DFT results

WC run on RbKHgSb (space group F-43m) (remark: doubtful: it includes the strain energy of another functional's geometry) finished: relative energy E_rel (reference: P-6m2 structure) = 0.87 meV per atom